Ni3RhGe2 [Pmc21] by DFT (r2SCAN) → average QTAIM atomic volume of Ni 11.2 Å3, average QTAIM atomic volume of Rh 15.3 Å3, average QTAIM atomic volume of Ge 12.6 Å3
La5SbS4 [I4/mmm] by r2SCAN+rVV10 → average QTAIM atomic volume of La 23.2 Å3, average QTAIM atomic volume of Sb 38.0 Å3, average QTAIM atomic volume of S 29.7 Å3
Zn2O2F4 [C2/m] by r2SCAN+rVV10 → average QTAIM atomic volume of Zn 8.9 Å3, average QTAIM atomic volume of O 15.0 Å3, average QTAIM atomic volume of F 13.2 Å3
AgBa2Si3 [Fmmm] by DFT (r2SCAN) → average QTAIM atomic volume of Ba 27.9 Å3, average QTAIM atomic volume of Ag 26.1 Å3, average QTAIM atomic volume of Si 26.0 Å3
CoFe2V3P6O24 [P1] by r2SCAN+U → average QTAIM atomic volume of Co 8.7 Å3, average QTAIM atomic volume of Fe 10.9 Å3, average QTAIM atomic volume of V 6.9 Å3, average QTAIM atomic volume of P 2.8 Å3, average QTAIM atomic volume of O 14.9 Å3
ZnCo2Nb2 [P4/mbm] by DFT (r2SCAN) → average QTAIM atomic volume of Nb 14.0 Å3, average QTAIM atomic volume of Co 14.2 Å3, average QTAIM atomic volume of Zn 14.9 Å3
WLaO4F [C2/m] by DFT (r2SCAN) → average QTAIM atomic volume of La 18.1 Å3, average QTAIM atomic volume of W 11.9 Å3, average QTAIM atomic volume of F 17.7 Å3, average QTAIM atomic volume of O 18.2 Å3
CuNaRb2Br5 [Cmc21] by r2SCAN+U+rVV10 → average QTAIM atomic volume of Rb 27.6 Å3, average QTAIM atomic volume of Na 9.8 Å3, average QTAIM atomic volume of Cu 14.3 Å3, average QTAIM atomic volume of Br 42.0 Å3